Calculated properties

Al6 Co3 Ni1 Rh2 [No. 71] by GGA-PBEsol → energy of mixing from Rh5NiAl6 and Co5NiAl6 in the Immm structure 17.08 meV/atom